Computed values

Bi7Mo7O30 (R3), temperature: 300
functional: Boltzmann equation in PET-OMat, on a structure that the potential relaxed and DFT didn't
mean width of the phonons, as a share of their frequency, at 300 K by the Boltzmann equation in a learned potential: 8.63 %

Cs2SnTe3 (P21/c), temperature: 300
functional: Boltzmann equation in PET-MAD, on a structure that the potential relaxed and DFT didn't
mean width of the phonons, as a share of their frequency, at 300 K by the Boltzmann equation in a learned potential: 8.27 %